DFT results

Pca2₁ Hf0.5Zr0.5O2 with 6.25% Be on cation sites, compensated by vacancies on 3.12% of O sites, stress-free, one quasi-random Hf15Zr15Be2O62 cell | r2SCAN+rVV10 (remark: not checked against measurements) | average ion-clamped dielectric constant ε∞: 4.71
amorphous InGaZnO4 (a-InGaZnO4), Ga atom (bonded to 4 O; 3.79 Å from the defect) at an O vacancy holding one H (charge -1; as H on metal; the missing O was bonded to 1 In, 1 Ga and 1 Zn; nearest metals Ga at 1.4 Å, In at 1.7 Å, Zn at 2.2 Å, Zn at 3.3 Å and In at 3.5 Å) | r²SCAN (remark: such values missed their lab check; a learned potential made the glass; metals trap two of the electrons, and in HSE06 such forms are almost never as stable as charge +1) | C_Q (e²qQ/h) of ⁷¹Ga: -9.3 MHz | quadrupolar asymmetry parameter ηQ: 0.64
clean RuAl(110) surface after uptake of 4.0 F atoms/nm², 1.00 nm² cell | r2SCAN+rVV10 (remark: a rebuilt layer, which a real surface needn't reach; r2SCAN+rVV10's magnetism here may be an artefact) | N_broken (back bonds, per cell): 9
La_Ru in Ru(0001)/a-SiO2/Ru(0001) (O excess of 1.1 nm⁻²), 1.2 Å from the electrode's outer plane at interface 1, at a site bonded to 1 O + 9 Ru, 10.5×10¹³ per cm² | HSE (remark: one site in one model; the defect moves or rebonds away from this site; another form of the defect shifts it differently; run without spin; only its sign was checked against measurements) | change in electron barrier height, ΔΦB,n (positive = higher EWF): -0.69 eV
the aqueous cleavage of the Ge-H bond of GeH(GeH3)2-H (a cluster model of germanium) by HF with acetic acid, 3 further explicit waters, etchant at 1 mol/L, its parts already together, direct path with no adduct | ωB97M-V/SMD//B3LYP-D4 (remark: this method missed its lab check; ωB97M-V's barriers for Ge and SiGe are far above those from measured etch rates) | ΔG‡ component at 25 °C from the electronic energy in vacuum: 111.4 kJ/mol | continuum solvation component of the Gibbs free energy barrier at 25 °C: -24.9 kJ/mol | ZPE contribution to ΔG‡ at 25 °C: -7.3 kJ/mol | thermal enthalpy contribution to ΔG‡ at 25 °C: 1.6 kJ/mol | −TΔS contribution to ΔG‡ at 25 °C: 54.1 kJ/mol
the gas-phase reaction Ga(OMe)3 + NH3 → Ga(NH2)(OMe)2 + MeOH | PBE0-D3(BJ) | modulus of the imaginary harmonic frequency of the transition structure: 1116 1/cm | transition-state N-H bond length (bond being broken): 1.332 Å | transition-state Ga-O bond length (bond being broken): 1.987 Å | d(O-H) of the forming bond in the transition state: 1.192 Å | d(Ga-N) of the forming bond in the transition state: 1.951 Å
Si, point defect Y(i), charge 0, spin 3/2, about Td symmetry, nucleus: Si with 4 Si at 2.35 Å, 5.97 Å from the atom with the most spin, mean of 12 alike | PBEsol on HSE06 geometries (remark: the ground state is unsure; probably depends on the cell's size) | local spin population from Voronoi analysis: 0.011 electrons
amorphous Si:H at 10 at.% H concentration (cell composition H12Si108), one CO2 molecule, at one cell's lowest site, centred 2.53 Å from the nearest atom of the undisturbed glass, closest contact O to H 2.52 Å | r2SCAN on r2SCAN+rVV10 geometries (remark: not checked against measurements; a learned potential made the glass; for the intact gas, which may also react with the glass) | gas insertion energy E_ins (w.r.t. the free gas, negative for binding): 0.02 eV
an O vacancy with added F near the interface of amorphous HfO2 on amorphous In3GaZn2O8, 6.4 Å into the amorphous In3GaZn2O8 from interface 1 | HSE (remark: one site in one model; a lower structure may be missing; not checked against measurements) | F binding energy relative to interstitial F 5.4 Å into a-In3GaZn2O8, positive if bound, EF at the VBM of a-In3GaZn2O8: -1.27 eV | EB, positive when bound, relative to interstitial F 5.4 Å deep in amorphous In3GaZn2O8, EF at the centre of the amorphous In3GaZn2O8 gap: 0.99 eV | binding energy of F relative to interstitial F at 5.4 Å into the amorphous In3GaZn2O8, positive for bound, EF at the a-In3GaZn2O8 CBM: 1.52 eV
H3O⁺-assisted cleavage of the Si–N bond of Si(NHSiH3)(NH2)2-NH2 (a Si3N4 model cluster) by HF in water, 3 further explicit waters, etchant at 1 mol/L, its parts already together, associative path | r2SCAN-D4/SMD//B3LYP-D4 (remark: this method missed its lab check) | free energy of the pre-reaction complex with respect to the isolated reactants at 25 °C: -39.0 kJ/mol | ΔG_TS1 relative to the sum of the isolated reactants (Si–O bond making, T = 25 °C): -23.5 kJ/mol | G(first intermediate, adduct) − G(separated reactants) at 25 °C: -57.1 kJ/mol | G_rel of intermediate 2 (adduct, 25 °C, reference: reactants at infinite separation): -82.7 kJ/mol | Gibbs energy ΔG of transition state 3 (involving 2 hydrogen transfers) at 25 °C referenced to the reactants at infinite separation: -78.2 kJ/mol | ΔG(INT3, adduct) vs. separated reactants at 25 °C: -105.5 kJ/mol
a-InGaZnO (In:Ga:Zn = 4:1:1), O atom (bonded to 1 In and 3 Zn; 2.61 Å from the defect) at an O vacancy (charge 0; the missing O was bonded to 1 In, 1 Ga and 2 Zn; nearest metals Ga at 1.6 Å, In at 1.7 Å, Zn at 2.4 Å, Zn at 2.5 Å and Zn at 3.5 Å) | r²SCAN (remark: such values missed their lab check; a learned potential made the glass) | ¹⁷O quadrupole coupling constant (C_Q): -1.56 MHz | quadrupolar asymmetry parameter ηQ: 0.31
C (Fd-3m), interstitial C next to interstitial C, in its lowest form at each charge | DD-r2SCAN | lowest eigenvalue of the elastic dipole tensor in charge state 0 (positive for lattice expansion): 24.1 eV | intermediate principal elastic dipole component, charge 0 (sign convention: positive = expansive): 58.2 eV | largest principal value of the elastic dipole tensor in charge state 0 (positive for lattice expansion): 86.2 eV
H_i near the Al2SiO5/GaN(0001) interface, 5.1 Å into the GaN from interface 2, the N face, (000-1), of GaN against Al2SiO5, bonded to 1 Ga + 1 N at charge +1, bonded to 3 Ga at charge -1 | HISS (remark: one site in one model; shallow levels aren't counted) | charge state with minimum formation energy at the GaN VBM: 1 e | thermodynamically stable charge state at EF = E_CBM in GaN: -1 e
GaAs (gallium arsenide) (F-43m, no. 216), As substituting for Ga at the (110) antiphase boundary, after sliding sideways from the ideal structure, charge 0, relative to its site in the bulk | HSE06 on r2SCAN geometries (VASP) (remark: not checked against measurements; the reference site may not be converged) | E_seg (0.9 Å from the fault midplane, coordinated by 1 Ga + 3 As): -0.415 eV | site energy at 3.0 Å from the fault center with 4 As neighbors: -0.178 eV
pair of neutral Mg and Ru atoms in vacuum, lowest electronic state found, relative to the separate atoms | scalar-relativistic CCSD(T) (remark: not checked against measurements) | E_int at R = 1.3 Å: 24.19 eV | E_int at R = 1.4 Å: 15.97 eV | E_int at R = 1.5 Å: 10.27 eV | E_int at R = 1.6 Å: 6.566 eV | E_int at R = 1.8 Å: 2.417 eV | E_int at R = 2.2 Å: -0.186 eV
thermal ALD of MoSi2 on Si-terminated tetragonal MoSi2(112) from MoH2Cp2, then Si2Cl6, then H2, doses: 10 Pa for 2 s then 100 Pa for 10 s then 100 Pa for 10 s, with 5 s purges | a mean-field microkinetic model on optB88-vdW//rev-vdW-DF2 (worse than guessing on published processes) (remark: this model missed its lab check; growth from the precursor alone may be false; the model has no sink for the precursor's carbon, so any that stays limits growth; no growth of MoSi2, with solid SiC favoured; that may be false, as this functional puts deposition too far uphill) | net Mo gain per ALD cycle at a substrate temperature of 100 °C: 0.00 atoms/nm² | net Si gain per ALD cycle at a substrate temperature of 100 °C: 0.00 atoms/nm² | net Mo gain per ALD cycle at a substrate temperature of 200 °C: 0.00 atoms/nm² | net Si gain per ALD cycle at a substrate temperature of 200 °C: 0.00 atoms/nm² | net Mo gain per ALD cycle at a substrate temperature of 300 °C: 0.00 atoms/nm² | net Si gain per ALD cycle at a substrate temperature of 300 °C: 0.00 atoms/nm²